PrMn3C2 (P6/mmm, no. 191), using the PrRu3C2 cell parameters | DFT-LDA (remark: doubtful) | density of states N(E) averaged over approximately EF ± 0.2 eV: 2.054 states/eV per atom
Ni4Bi3Sb (P-6m2) | DFT (PBE) | density of states N(E) averaged over approximately EF ± 0.2 eV: 0.713 states/eV per atom
AuBi3 (P4/mmm), at 4 GPa | r²SCAN+D3(BJ) | density of states N(E) averaged over approximately EF ± 0.2 eV: 0.419 states/eV per atom | average band velocity magnitude at EF: 11.82 10⁵ m/s
ordered In0.5Ga0.5P0.5Sb0.5 (Cm, no. 8) | vdW-DF-cx (remark: doubtful) | density of states N(E) averaged over approximately EF ± 0.2 eV: 0.069 states/eV per atom